Computed values

crystal & space group & case & method & remark & step dipole moment per repeat unit (positive when it reduces the work function) [D] \\
\hline
Co & P63/mmc & step along [-12-10] on the (10-10) surface, unreconstructed, terrace ending in a close pair of planes, one layer high, from the vicinal (30-31) surface with terraces 11.9 Å wide, lowest-energy edge termination in PBEsol, whose least coordinated atom is Co with 8 neighbours & LDA on rescaled PBEsol geometries & such dipoles came out smaller than the few measured ones & -0.027 \\